Computed values

Q: What does optB88-vdW//rev-vdW-DF2 give for the reaction BN* → B* + N* on Co/Si-terminated CoSi(100) (remark: not checked against measurements)?
A: The ΔE_rxn (species adsorbed separately) is 1.34 eV.

Q: What does optB88-vdW//rev-vdW-DF2 give for H2* → 2 H* on Cp-precovered Mo(110) (1.7 Cp/nm²) (simulation cell of 1.75 nm² in the surface plane) (remark: not checked against measurements)?
A: The ΔE_rxn (species adsorbed separately) is -0.97 eV.

Q: What does rev-vdW-DF2//r²SCAN+rVV10 give for the reaction OH* + Hthd → thd* + H2O (Hthd = 2,2,6,6-tetramethyl-3,5-heptanedione (enol)) on methylated amorphous SiO2 (a model of SiOCH), with 2.8 Si-CH3 and 1.4 OH per nm² (1.45 nm² cell) (remark: not checked against measurements; one patch of a glass that a learned potential made; the slab may have a lower form)?
A: The ΔEr for non-interacting reactants going to non-interacting products is -0.03 eV.

Q: What does r²SCAN+rVV10//rev-vdW-DF2 give for the O-transfer step from adsorbed CH3CO to the Ru(0001) surface, CH3CO* → CH3C* + O* (remark: not checked against measurements)?
A: The ΔE_rxn (species adsorbed separately) is -1.37 eV.

Q: What does RPBE//rev-vdW-DF2 give for bond scission in adsorbed CH3NH2 yielding CH2NH2* + H* on the Si/Ti-terminated (131) plane of the C54 polymorph of TiSi2 (Miller indices for a < b < c) (remark: not checked against measurements)?
A: The ΔE_rxn (species adsorbed separately) is 0.62 eV.

Q: What does PBE0-D3(BJ) on r²SCAN+rVV10 geometries give for the reaction Si-CH3 + HCl → Si-Cl + CH4 of one molecule with one Si-CH3 bond in organosilica glass (SiCOH) with Si:CH3 = 3:2 (model composition Si27C18O45H54) (at one 1.85 Å Si–C linkage selected for a low-energy final state, target Si bonded to 3 O and 1 C, leaving C to 3 H and 1 Si, with Si–C–X angles of 111°, 111° and 111°) (remark: the same calculation in r2SCAN+rVV10 missed its lab check on reaction energies; the glass is a bond-switching model)?
A: The reaction energy ΔE (from the isolated molecule and bare glass, byproduct released as gas, negative if favorable) is -1.09 eV.

Task: estimate the r²SCAN+rVV10//rev-vdW-DF2 result for MoCl2* + H* → MoCl* + HCl* on Si-terminated Mo5Si3(110) (remark: this method puts whole depositions too far uphill).
Answer: ΔE_rxn (species adsorbed separately) 2.36 eV

Q: What does r²SCAN+rVV10//rev-vdW-DF2 give for the reaction Ti(CH3CH(CH3)O)2* + H* → Ti(CH3CH(CH3)O)* + CH3CH(CH3)OH* on N/Ti-terminated TiN(100) (remark: this method puts whole depositions too far uphill)?
A: The ΔE_rxn (species adsorbed separately) is 2.20 eV.

Task: estimate the rev-vdW-DF2//r²SCAN+rVV10 result for the reaction HfCp(NMe2)3 → C11H22HfN3* + H* (by C-H scission; HfCp(NMe2)3 = (cyclopentadienyl)tris(dimethylamido)hafnium) at a full inhibitor layer of isopropanol (bound by iPrOH → C3H7O* + ½ H2; 4.0 per nm²) on clean (110) surface of tungsten (lateral cell area: 1.48 nm²) (remark: not checked against measurements).
Answer: ΔE, separated reactants → adsorbed products 0.90 eV

Task: estimate the r²SCAN+rVV10//rev-vdW-DF2 result for the reaction Si3H8* → SiH3SiHSiH3* + H* on Ru/Si-terminated CsCl-type RuSi(110) precovered with 1.2 dmbd per nm² (1.7 nm² cell, dmbd: 2,3-dimethylbutadiene) (remark: not checked against measurements; an adsorbate has partly split; it may split as it lands; a bond is so stretched that an adsorbate may be little more than its pieces; an adsorbed state may be short-lived).
Answer: ΔE_rxn (species adsorbed separately) 0.60 eV

Task: estimate the rev-vdW-DF2//r²SCAN+rVV10 result for the etch step (*Si)GeH(OH)2 → *Si(OH) + GeH(OH)(g) (GeH(OH) leaving) on Si(111) surface with each topmost Si atom bonded to one H atom (periodic slab with a lateral area of 1.15 nm²) (remark: r2SCAN+rVV10 missed its lab check on desorption).
Answer: net energy change of the reaction ending in isolated products 0.96 eV

Task: estimate the optB88-vdW//rev-vdW-DF2 result for the loss of chlorine from Al(CH3CH(CH2)CH3)2Cl* to form Al(CH3CH(CH2)CH3)2* and Cl* on aluminum-terminated Al3Ti(110) (remark: this method puts whole depositions too far uphill).
Answer: ΔE_rxn (species adsorbed separately) 0.07 eV

Q: What does r²SCAN+rVV10//rev-vdW-DF2 give for the reaction Al(acac)I* → AlI* + acac* on Al/Sc-terminated Al3Sc(111) (acac: acetylacetonate) (remark: this method puts whole depositions too far uphill)?
A: The ΔE_rxn (species adsorbed separately) is 0.26 eV.

Task: estimate the HSE06-D3(BJ)//r²SCAN+rVV10 result for the reaction [C5H7O2]* + Ru(C6H6)(chd) → [C5H7O2]Ru(C6H6)* + chd (Ru(C6H6)(chd) = (benzene)(1,3-cyclohexadiene)ruthenium) at a full inhibitor layer of acetylacetone (enol) (bound by Hacac + NH2* → C5H7O2* + NH3; 3.4 per nm²) on a-Si3N4 with 4.3 NH2/nm² and 4.3 NH/nm² (lateral cell area: 1.16 nm²) (remark: not checked against measurements; its edge-sharing tetrahedra may be unusually reactive; one patch of a glass that a learned potential made; the slab has a lower form).
Answer: ΔEr for non-interacting reactants going to non-interacting products 2.89 eV

Task: estimate the RPBE//rev-vdW-DF2 result for scission of surface-bound CH2OH into surface-bound CH2 and OH on the Ni/Si termination of NiSi(111) (remark: not checked against measurements).
Answer: ΔE_rxn (species adsorbed separately) -1.60 eV

Task: estimate the optB88-vdW//rev-vdW-DF2 result for the reaction Al(N(CH3)2)Cl2* → Al(N(CH3)2)Cl* + Cl* on Al-terminated Al3Ta(110) (remark: this method puts whole depositions too far uphill).
Answer: ΔE_rxn (species adsorbed separately) 0.53 eV